## bare, unpassivated (1̄11) surface of the monoclinic polymorph of HfO₂, surface Hf atom (bonded to 6 O, and to F of the adsorbate; 1.4 Å below the adsorbate-free surface's top heavy atom; one of 2 alike) beside reacted WF6 (split into F5W (on Hf and O) and F (on Hf)), coverage = 0.76/nm2
r2SCAN ΔSCF on r2SCAN+rVV10 geometries results
remark: its lab check passed, but had no case like this; its calibration, in a metal, may not carry over; other products may be lower; less sure for a transition metal in a compound
Hf 4f7/2 binding energy (referenced to the vacuum level of the adsorbate-free surface, calibrated to one measured line): 21.71 eV